- cubic cadmium difluoride, -4.5% uniaxial strain along [110], other dimensions held: r²SCAN electron effective mass 0.40 m_e [observed: unstrained CdF2 (Fm-3m): electron mass 0.4 m_e]
- Al2InGaO6 [R3], at 6 GPa: LAK electron effective mass 0.33 m_e
- ordered Ga0.5Al0.5P [P3m1], +1% uniaxial strain along [0001], other dimensions held: GGA-PBE electron effective mass 0.30 m_e
- ScInSe3 [P3m1]: DFT-LDA electron effective mass 0.64 m_e
- W3MoS4Se4 [Pm]: DFT-LDA (remark: doubtful) electron effective mass 0.62 m_e
- ordered MoS0.5Se1.5 [P-6m2], +0.75% biaxial strain in the (0001) plane: MS2 electron effective mass 0.71 m_e
- Rb2Ni3S4 [Fmmm], -2.25% uniaxial strain along [010]: LAK electron effective mass 1.05 m_e
- Pb2ZrSnO6 [Pmm2]: r²SCAN electron effective mass 0.35 m_e